K4NbO4 in P-421c, wavelength: 633, thickness: 10
functional: r2SCAN meta-GGA
smallest principal value of ħω_p: 1.81 eV
plasma frequency anisotropy ωp,mid/ωp,max along the principal axes: 0.78
spectral width of the transparent region above the lowest plasmon frequency: 4.40 eV
reflectance at 633 nm: 7 %
−Re(ε)/Im(ε) at a wavelength of 633 nm: 0.00
L* value: 20

tetragonal Au15Cu30Na6K8 in P4/mmm, tetragonal, wavelength: 633, thickness: 10
functional: r2SCAN meta-GGA
smallest principal value of ħω_p: 1.00 eV
plasma frequency anisotropy ωp,mid/ωp,max along the principal axes: 1
spectral width of the transparent region above the lowest plasmon frequency: 0.00 eV
reflectance at 633 nm: 32 %
−Re(ε)/Im(ε) at a wavelength of 633 nm: 0.00
L* value: 68

ZrTe3 in Cmcm
functional: r2SCAN+D4
smallest principal value of ħω_p: 0.42 eV
plasma frequency anisotropy ωp,mid/ωp,max along the principal axes: 0.98
solar-weighted absorptance of a planar surface: 49 %
−Re(ε)/Im(ε) at a wavelength of 633 nm: 0.00
reflectance at 633 nm: 47 %
633 nm reflectivity contrast between light polarizations: 12 points

trigonal SnGa3In2Bi2O11 in P3m1, trigonal
functional: r2SCAN meta-GGA
smallest principal value of ħω_p: 0.58 eV
plasma frequency anisotropy ωp,mid/ωp,max along the principal axes: 1
solar-weighted absorptance of a planar surface: 65 %
daylight transmittance at a film thickness of 10 nm: 76 %
−Re(ε)/Im(ε) at a wavelength of 633 nm: 0.00
reflectance at 633 nm: 16 %

tetragonal ZnLi5Si2 in I-42d, tetragonal
functional: r2SCAN meta-GGA
smallest principal value of ħω_p: 4.68 eV
plasma frequency anisotropy ωp,mid/ωp,max along the principal axes: 0.95
solar-weighted absorptance of a planar surface: 48 %
daylight transmittance at a film thickness of 10 nm: 66 %
−Re(ε)/Im(ε) at a wavelength of 633 nm: 0.00
reflectance at 633 nm: 16 %

filled skutterudite Fe4LaP12, wavelength: 633, thickness: 10
functional: r2SCAN meta-GGA
smallest principal value of ħω_p: 1.60 eV
plasma frequency anisotropy ωp,mid/ωp,max along the principal axes: 1
reflectance at 633 nm: 48 %
−Re(ε)/Im(ε) at a wavelength of 633 nm: 0.00
L* value: 75
a*: 1

tetragonal CuNaSeF in P4/nmm, tetragonal
functional: r2SCAN+rVV10
smallest principal value of ħω_p: 0.48 eV
plasma frequency anisotropy ωp,mid/ωp,max along the principal axes: 1
solar-weighted absorptance of a planar surface: 68 %
daylight transmittance at a film thickness of 10 nm: 63 %
−Re(ε)/Im(ε) at a wavelength of 1064 nm: 0.57
reflectance at 1064 nm: 59 %

orthorhombic Nb3La2O9 in Imma, orthorhombic, wavelength: 633, thickness: 10
functional: DFT (PBEsol)
smallest principal value of ħω_p: 1.82 eV
plasma frequency anisotropy ωp,mid/ωp,max along the principal axes: 0.97
spectral width of the transparent region above the lowest plasmon frequency: 1.80 eV
reflectance at 633 nm: 33 %
−Re(ε)/Im(ε) at a wavelength of 633 nm: 0.42
L* value: 45